Simulation summary

With RPBE on rescaled rev-vdW-DF2 geometries, we obtain for Ge in place of one Si atom in the top plane of the Si-terminated C54-TiSi2(111) surface (axes a < b < c) (remark: the same calculation in rev-vdW-DF2 missed its lab check on pure metals; the clean surface is partly reconstructed) a substitutional formation energy E_form (Ge supplied by solid germanium, Si removed to solid silicon) of -0.23 eV and a solute segregation energy (zero at the corresponding site 4.4 Å deep, negative where this site is more stable) of -0.59 eV.
With RPBE on rescaled rev-vdW-DF2 geometries, we obtain for Al_Mo defect at a depth of 0.1 Å in Mo/Si-terminated tetragonal MoSi2(110) (remark: the same calculation in rev-vdW-DF2 missed its lab check on pure metals) a substitutional formation energy E_form (Al supplied by solid aluminum, Mo removed to solid molybdenum) of 0.81 eV and a solute segregation energy (zero at the corresponding site 4.6 Å deep, negative where this site is more stable) of -2.37 eV.
Calculations on a single germanium solute atom on a substitutional site 0.7 Å below the (10-10) surface of ruthenium (Ge does not stay on-site when relaxed) with BEEF-vdW on rescaled rev-vdW-DF2 geometries (remark: the same calculation in rev-vdW-DF2 missed its lab check on pure metals) yield a substitutional formation energy E_form (Ge supplied by solid germanium, Ru removed to solid ruthenium) of -1.18 eV and a solute segregation energy (zero at the corresponding site 4.6 Å deep, negative where this site is more stable) of -1.44 eV.
With r2SCAN+rVV10 on rescaled rev-vdW-DF2 geometries, we obtain for W in place of one Rh atom 5.2 Å below the Rh(110) surface (remark: the same calculation in rev-vdW-DF2 missed its lab check on pure metals) a substitutional formation energy E_form (W supplied by solid tungsten, Rh removed to solid rhodium) of -1.08 eV.